First-principles data

Y2GeS (R-3m) by r2SCAN -> density ρ 4.97 g/cm3, E_hull (compound itself excluded from the hull) 36 meV per atom, E_coh 5.46 eV/atom, total density of states (TDOS) at EF 0.17 per eV per atom
AlGeO3 (P-31m), compare: mixture by LDA against the same mixture relaxed again -> LDA decomposition energy (compound minus competing-phase mixture) 26 meV per atom
Mg5Cd2In5 (C2/m) by r2SCAN -> formation enthalpy -0.1 eV/atom
CaRh2Sn4 (Pnma) by r2SCAN -> formation enthalpy -0.6 eV/atom
Bi2Ge3O9 (P63/m), As dopant on a Ge site (AsGe) by the study of a defect in HSE06 (with r²SCAN's lattice and size correction) -> EC − ED (HSE06) 1.92 eV, EA − E_VBM of the defect (HSE06) 2.71 eV, ionisation energy of the defect's deepest level with respect to the nearer band edge (HSE06) 1.92 eV
TiPdAl (P63/mmc) by r²SCAN+rVV10 -> largest atomic magnetic moment 0.40 μB, Js 0.00 T, absolute DOS spin polarization at EF 0.00 %, energy gain of the FM state over the most stable alternative spin configuration -10 meV per magnetic atom
AgBSe2 (I-42d) by r2SCAN -> average volume per atom 19 Å³/atom
LaAl5 (Cmcm) by r2SCAN -> signed spin polarisation of the current (majority +, minority −) 0.00 %, minimum plasma energy ħω_p over all directions 3.11 eV, largest plasma energy ħω_p along any direction 4.97 eV, electron mean free path–resistivity product λρ_0 17.3 10⁻¹⁶ Ω m², resistivity–mean free path product along the most favorable axis 13.4 10⁻¹⁶ Ω m², ρλ along the worst axis 26.7 10⁻¹⁶ Ω m²
Cu2CdGeTe3Se (Cm), Ni dopant on a Cu site (NiCu) by the study of a defect (r²SCAN+rVV10, against HSE06's band edges) -> ΔHf of the defect at EF = E_VBM + Eg/2 in its most favorable growth limit 0.80 eV
ThCu4Zn2 (I4/mmm) by r2SCAN -> incompressibility 121 GPa
Mg7PdSc16O32 (P-43m), (100) facet by r2SCAN (remark: may be polar) -> surface energy γ 1.5 J/m^2
pyrite-type MgTe2 (Pa-3) by r2SCAN -> formation enthalpy -0.7 eV/atom
A15 Nb3Sn (Pm-3n), (321) surface by r2SCAN -> surface energy γ 2.1 J/m^2
Cs2BaP2O6 (R-3m), (01-12) facet by r2SCAN -> ionization potential (IP) 4.3 eV
Mo4(P4O13)(PO4)(P2O7) (P-1) by r²SCAN+U -> theoretical minimum direct band gap 1.05 eV
chalcopyrite MgSnAs2 by HSE06 -> theoretical electronic band gap 1.2 eV
ZnBeC8O8N12H20Cl4 (P-1) by HSE06+D3 -> average volume per atom 10 Å³/atom
K4Sn3Se8 (Ccce) by HSE06 -> theoretical minimum direct band gap 2.41 eV, theoretical band gap with SOC 2.34 eV
Na5GaGe2 (P21/m) by r2SCAN -> density ρ 2.61 g/cm3, E_hull (compound itself excluded from the hull) -33 meV per atom, E_coh 2.19 eV/atom
ZrSnO4 (Cmmm), Nd on Zr's site by the study of a defect (r²SCAN, against HSE06's band edges, with one trapped carrier's self-interaction removed) -> ΔHf of the defect at EF = E_VBM + Eg/2 in its most favorable growth limit 1.97 eV
wurtz-stannite Ag2CdSiS4, Ni dopant on an Ag site (NiAg) by r²SCAN, against HSE06's band edges -> depth of the donor charge transition level from the CBM 1.32 eV, acceptor level above the VBM 2.20 eV, deepest defect transition level, from the nearer of the VBM and CBM 0.88 eV, peak emission energy Eem of the defect 1.09 eV, classical carrier capture barrier ΔEb 1.27 eV
ordered SrZr0.75Ti0.25O3 (P21) by HSE06 -> average volume per atom 13 Å³/atom
Ca7Zn24SnO32 (P1), (1-10) facet by r2SCAN -> surface energy γ 0.7 J/m^2
Ga4SnS4 (Pa-3) by r2SCAN -> density ρ 4.30 g/cm3, E_hull (compound itself excluded from the hull) 4 meV per atom, E_coh 3.62 eV/atom